compound  case  theory  remark  difference in gas-referenced transition-state energy between the covered and clean surfaces (covered − clean) [eV]
fragmentation of adsorbed Si$_{2}$H$_{6}$ into adsorbed SiH$_{3}$SiH$_{2}$ and one hydrogen adatom on the Si-terminated (111) face of C54 TiSi$_{2}$ precovered with iodine at an areal density of 5.9 atoms/nm²  A = 1.36 nm²  optB88-vdW//rev-vdW-DF2  the same calculation in rev-vdW-DF2 missed its lab check on clean surfaces' barriers; the layer has a lower arrangement that the search missed; the surface itself rearranges; the layer rearranges into a higher form than its reference, and a lower one may exist; it binds differently on the clean surface  0.73